1. Y6TeO12 (space group R-3): r²SCAN Y 4d PDOS per atom integrated over occupied states 1.2, occupied Y 4d band center relative to the valence band maximum -2.16 eV, Te 5s PDOS per atom integrated over occupied states 0.7, occupied Te 5s band center relative to the valence band maximum -9.11 eV, Te 5p PDOS per atom integrated over occupied states 1.3, occupied Te 5p band center relative to the valence band maximum -5.14 eV
2. α-molybdenum diboride: r²SCAN Mo 4d PDOS per atom integrated over occupied states 5.1, occupied Mo 4d band center relative to the Fermi level -4.16 eV, B 2p PDOS per atom integrated over occupied states 2.5, occupied B 2p band center relative to the Fermi level -6.60 eV
3. Rb2TlAgCl6 (space group P2_1/c): r²SCAN+rVV10 Rb 4p PDOS per atom integrated over occupied states 6.0, occupied Rb 4p band center relative to the valence band maximum -9.54 eV, Tl 6s PDOS per atom integrated over occupied states 1.1, occupied Tl 6s band center relative to the valence band maximum -6.52 eV, Tl 6p PDOS per atom integrated over occupied states 1.3, Ag 4d PDOS per atom integrated over occupied states 9.8
4. C16H14IN3O2 (space group P1): r²SCAN+rVV10 N 2p PDOS per atom integrated over occupied states 3.1, occupied N 2p band center relative to the valence band maximum -4.91 eV, I 5p PDOS per atom integrated over occupied states 5.0, occupied I 5p band center relative to the valence band maximum -2.09 eV
5. Pd8Cu2Bi (space group C2/m): r²SCAN Bi 6p PDOS per atom integrated over occupied states 2.9, occupied Bi 6p band center relative to the Fermi level -4.57 eV
6. Sr2TeSe (space group R-3m): r²SCAN+rVV10 Te 5s PDOS per atom integrated over occupied states 1.8, occupied Te 5s band center relative to the valence band maximum -9.65 eV, Te 5p PDOS per atom integrated over occupied states 5.4, occupied Te 5p band center relative to the valence band maximum -1.20 eV, Se 4p PDOS per atom integrated over occupied states 5.4, occupied Se 4p band center relative to the valence band maximum -1.71 eV
7. Ta5Mn (space group P4/mmm): r²SCAN Ta 5d PDOS per atom integrated over occupied states 4.0, occupied Ta 5d band center relative to the Fermi level -1.97 eV, Mn 3d PDOS per atom integrated over occupied states 5.9, occupied Mn 3d band center relative to the Fermi level -1.60 eV
8. SrY12Co6 (space group Im-3): r²SCAN Y 4d PDOS per atom integrated over occupied states 2.1, occupied Y 4d band center relative to the Fermi level -1.45 eV, Co 3d PDOS per atom integrated over occupied states 8.0, occupied Co 3d band center relative to the Fermi level -1.80 eV